First-principles data

When Nb$_4$B$_7$C (P$\bar{6}$m2, No. 187) is calculated with PET-OMAD-S (machine-learned potential), the enthalpy of formation is -0.55 eV per atom.
When an atomically thin sheet of SnWMoS$_6$ (Cm, No. 8) (1-layer) is calculated with rev-vdW-DF2 (remark: doubtful: it includes the strain energy of another functional's geometry), the enthalpy of formation is -0.54 eV per atom.
As measured, NiTiO3 (R-3) has a formation enthalpy of -1202.4 kJ/mol (298 K). When ilmenite NiTiO3 (R-3) is calculated with r²SCAN, the enthalpy of formation is -2.51 eV per atom.
When an atomically thin sheet of HfZrNbS$_6$ (P312, No. 149) (1-layer) is calculated with PET-MAD-S 1.6 (machine-learned potential) (remark: doubtful: it includes the strain energy of another functional's geometry), the enthalpy of formation is -1.57 eV per atom.
We ran HSE on Fr$_2$NaInF$_6$ (Fm$\bar{3}$m, No. 225) and found that its enthalpy of formation is -2.80 eV per atom.
We ran GGA-PBEsol on SrAcO$_2$I (I4mm, No. 107) and found that its enthalpy of formation is -2.91 eV per atom.
When AgZnTe$_2$ (I$\bar{4}$2d, No. 122) is calculated with PET-OMat-S (machine-learned potential), the enthalpy of formation is -0.20 eV per atom.
When Ni$_6$SiGe (Fm$\bar{3}$m, No. 225) is calculated with r²SCAN, the enthalpy of formation is -0.35 eV per atom.
We ran r²SCAN on Ta$_4$V$_4$Fe$_3$Co (P4/nbm, No. 125) and found that its enthalpy of formation is 0.09 eV per atom.
We ran r²SCAN on ZnPbF$_6$ (R$\bar{3}$, No. 148) and found that its enthalpy of formation is -2.29 eV per atom.
We ran HSE on La$_4$AsTe$_3$ (R$\bar{3}$m, No. 166) (remark: doubtful: it includes the strain energy of another functional's geometry) and found that its enthalpy of formation is -1.85 eV per atom.
We ran rev-vdW-DF2 on Ta$_2$Mo$_3$S$_{10}$ (Cm, No. 8) (remark: doubtful: it includes the strain energy of another functional's geometry) and found that its enthalpy of formation is -1.18 eV per atom.